First-principles data

Mn2Sr2OS2F2 (space group I4/mmm) was studied in LDA (remark: doubtful: it includes the strain energy of another functional's geometry), where its heat of formation equals -2.27 eV per atom.
Mg3O2Se (space group Cc) was studied in PBEsol, where its hole eff. mass (directional harmonic avg.) equals 1.958 m_e and its highest Gamma-point phonon wavenumber of the calculated cell equals 540.5 cm-1.
Within PBEsol, CuRuHfSc (space group F-43m) (remark: without LO-TO splitting) is found to have a top zone-centre optical mode of 241 cm-1.
MgSe (space group P42/mnm) (+1.6% biaxial strain in the (100) plane) was studied in PBEsol, where its lowest zone-centre optic mode frequency (negative when imaginary) equals 30.67 cm-1, its relative permittivity εr (electronic contribution, averaged over directions) equals 4.615 and its orientationally averaged refractive index in the long-wavelength limit equals 2.148. As measured, unstrained MgSe (phase not stated) has a refractive index of 2.44 (at 589 nm). As measured, unstrained MgSe (rock-salt, Fm-3m) has an electronic permittivity of 5.95.
Within r2SCAN, Zn2CdMgSe3S (space group Cm) is found to have an average volume per atom of 24.2 Å3/atom.
Ga2In2Ba (space group I4/mmm) was studied in PBEsol, where its elastic constant C33 equals 86.76 GPa, its elastic constant C44 equals 37.71 GPa, its Hill-averaged Poisson ratio equals 0.240, its polycrystalline longitudinal elastic wave velocity vl equals 3.623 km s⁻¹, its polycrystalline transverse sound velocity equals 2.120 km s⁻¹ and its Debye temperature from elastic wave velocities equals 239.1 K.
Within r2SCAN, MgSiS3 (space group R-3) is found to have a unit-cell parameter a of 6.018 angstrom, a unit-cell parameter c of 17.06 angstrom, a theoretical density of 2.767 g/cm3, a mean NN distance of 2.346 angstrom and an average distance from Mg to its 6 nearest neighbors of 2.589 angstrom.
Within r2SCAN, AlNiMn (space group P4/nmm) is found to have a bulk modulus B of 205 GPa.